Relaxed structures from a DFT study of the reaction HCHO* → CH2* + O* on Ir(111) precovered with 7.8 Cl per nm²

They can include metastable forms and reference structures, such as a clean host or a free molecule. Learned potentials proposed many of the starting structures, and made any amorphous part.

A slab (Cl8Ir96), relaxed in rev-vdW-DF2 with the first 64 atoms held:
104
Lattice="10.9144 0 0 -5.4572 9.4522 0 0 0 27.5" pbc="T T F"
Ir 1.364 0.788 6
Ir 4.093 0.788 6
Ir 6.822 0.788 6
Ir 9.55 0.788 6
Ir 0 3.151 6
Ir 2.729 3.151 6
Ir 5.457 3.151 6
Ir 8.186 3.151 6
Ir -1.364 5.514 6
Ir 1.364 5.514 6
Ir 4.093 5.514 6
Ir 6.822 5.514 6
Ir -2.729 7.877 6
Ir 0 7.877 6
Ir 2.729 7.877 6
Ir 5.457 7.877 6
Ir 0 0 8.228
Ir 2.729 0 8.228
Ir 5.457 0 8.228
Ir 8.186 0 8.228
Ir -1.364 2.363 8.228
Ir 1.364 2.363 8.228
Ir 4.093 2.363 8.228
Ir 6.822 2.363 8.228
Ir -2.729 4.726 8.228
Ir 0 4.726 8.228
Ir 2.729 4.726 8.228
Ir 5.457 4.726 8.228
Ir -4.093 7.089 8.228
Ir -1.364 7.089 8.228
Ir 1.364 7.089 8.228
Ir 4.093 7.089 8.228
Ir 0 1.575 10.456
Ir 2.729 1.575 10.456
Ir 5.457 1.575 10.456
Ir 8.186 1.575 10.456
Ir -1.364 3.938 10.456
Ir 1.364 3.938 10.456
Ir 4.093 3.938 10.456
Ir 6.822 3.938 10.456
Ir -2.729 6.301 10.456
Ir 0 6.301 10.456
Ir 2.729 6.301 10.456
Ir 5.457 6.301 10.456
Ir -4.093 8.665 10.456
Ir -1.364 8.665 10.456
Ir 1.364 8.665 10.456
Ir 4.093 8.665 10.456
Ir 1.364 0.788 12.684
Ir 4.093 0.788 12.684
Ir 6.822 0.788 12.684
Ir 9.55 0.788 12.684
Ir 0 3.151 12.684
Ir 2.729 3.151 12.684
Ir 5.457 3.151 12.684
Ir 8.186 3.151 12.684
Ir -1.364 5.514 12.684
Ir 1.364 5.514 12.684
Ir 4.093 5.514 12.684
Ir 6.822 5.514 12.684
Ir -2.729 7.877 12.684
Ir 0 7.877 12.684
Ir 2.729 7.877 12.684
Ir 5.457 7.877 12.684
Ir 5.473 0.015 14.947
Ir 8.211 0.001 14.949
Ir 6.846 2.35 14.906
Ir 1.365 2.377 14.896
Ir 4.088 2.351 14.905
Ir 0.008 4.723 14.925
Ir 2.746 4.716 14.939
Ir 5.465 4.742 14.903
Ir 8.178 4.714 14.911
Ir -4.067 7.093 14.945
Ir -1.351 7.09 14.923
Ir 1.364 7.087 14.858
Ir 4.094 7.084 14.885
Ir -2.712 9.442 14.89
Ir -5.451 9.451 14.883
Ir -1.347 2.368 14.959
Ir 0.039 6.318 17.044
Ir -0.003 1.589 17.075
Ir 2.76 1.585 17.057
Ir 5.469 1.553 17.081
Ir -1.369 3.936 17.109
Ir 4.09 3.947 17.075
Ir 6.83 3.945 17.058
Ir -2.728 6.284 17.112
Ir 2.728 6.291 17.052
Ir 5.459 6.299 17.105
Ir -4.045 8.647 17.05
Ir 4.113 8.636 17.09
Ir -1.342 8.664 17.148
Ir 1.386 8.663 17.082
Ir 8.217 1.559 17.154
Ir 1.381 3.938 17.153
Cl 1.356 0.801 18.954
Cl 5.421 3.168 19.005
Cl 1.454 7.168 19.021
Cl -1.957 5.175 19.139
Cl 4.876 7.452 19.157
Cl 8.336 1.456 19.467
Cl 1.469 3.959 19.473
Cl -1.312 8.752 19.47
